DFT results

Within GFN1-xTB (tight binding), hexagonal MoNbSe4 (P-6m2, no. 187) (biaxially strained by -3.6% in the (0001) plane, cell otherwise fixed) (remark: doubtful: it relaxed to a cell whose proportions differ from the given one's by over 8%) is found to have a calculated band gap of 0.00 eV.

Within PBE0, tetragonal O3PbTi (under uniaxial strain of +1.6% in the [001] direction, other dimensions fixed) is found to have a calculated band gap of 3.98 eV.